NaGaCl3Br (space group Cm), uniaxial strain ∥ [010]: -1.2% by r²SCAN (remark: doubtful) => directional harmonic mean hole mass ⟨1/m_h*⟩⁻¹ 2.048 mₑ